First-principles data

PBEsol run on LaNi2Rh5B2 (Cmmm), (041) surface finished: surface energy per unit area = 1.9 J/m2
HSE06 run on KCaGd2Y3O5Cl6 (Cm) finished: magnetization M = 0.0 μB/atom
LDA against the same mixture relaxed again run on CaCuBi (No. 194), compare: mixture finished: formation energy with respect to competing phases (LDA) = 49 meV per atom
r²SCAN+U run on Al8Cr3O15 (No. 10) finished: shear elastic modulus = 80 GPa, modulus of elasticity = 211 GPa
r2SCAN run on NiSi3 (P63/mcm) finished: magnetization M = 0.0 μB/atom
r2SCAN run on ScIn3O3 (No. 162) finished: computed VBM–CBM gap = 0.1 eV
r2SCAN run on LaRhS3 (No. 62) finished: E_f = -1.6 eV/atom
r2SCAN run on Co8Si (No. 139) finished: density = 8.49 g cm⁻³, decomposition energy ΔE_d (compound minus competing phases) = 55 meV per atom, cohesion energy = 4.77 eV/atom, density of states at the Fermi level = 0.64 per eV per atom
r²SCAN+U+rVV10 run on CrTiF8 (P-1) finished: computed VBM–CBM gap = 1.5 eV
r²SCAN+U run on Ni2InGaO5 (No. 2) finished: spontaneous magnetization = 0.00 T, magnetic energy difference ΔE = E_other − E_FM (lowest-energy other order) = -62 meV per magnetic atom
r2SCAN run on Cu3Al20Sb21 (No. 1) finished: density = 4.40 g cm⁻³, decomposition energy ΔE_d (compound minus competing phases) = 50 meV per atom, cohesion energy = 3.31 eV/atom
r²SCAN+U run on SrV2O5 (No. 15) finished: volume per atom = 13 Å³/atom
r2SCAN run on Cu2IrO5 (P21/c) (remark: the magnetic order is undecided) finished: magnetization M = 0.0 μB/atom
r2SCAN run on Fe3AlIr2O9 (No. 193) (remark: the magnetic order is undecided) finished: magnetization M = 0.3 μB/atom
r2SCAN run on FeRh3Al4 (Im-3m) finished: shear elastic modulus = 125 GPa, modulus of elasticity = 310 GPa
r2SCAN run on rubidium niobate (No. 99) finished: incompressibility = 62 GPa
r2SCAN run on BaSr2MoSe6 (No. 142) finished: density = 4.66 g cm⁻³, decomposition energy ΔE_d (compound minus competing phases) = 148 meV per atom, cohesion energy = 4.16 eV/atom
r2SCAN run on Zr2Mo2Si (No. 2) finished: decomposition energy ΔE_d (compound minus competing phases) = 53 meV per atom, density of states at the Fermi level = 0.49 per eV per atom
r2SCAN run on (211) trimanganese silicide surface (No. 221) finished: surface energy per unit area = 2.0 J/m2
r2SCAN run on BaMnNi2AlAs2 (I4/mmm) finished: volume per atom = 19 Å³/atom
AFQMC on cohesion (with the RPA's size correction) run on Be3WMo2N6 (No. 8) finished: AFQMC atomization energy per atom = 5.85 eV/atom, relative correlation contribution to the cohesive energy = 58 %
r²SCAN+rVV10 run on (100) C5H4 surface (No. 1) finished: surface energy per unit area = 0.1 J/m2
r²SCAN+rVV10 run on Cu2Mn2WTe6 (No. 113) finished: magnetization M = 0.0 μB/atom
r2SCAN run on Ta4Si (P-1) finished: magnetization M = 0.0 μB/atom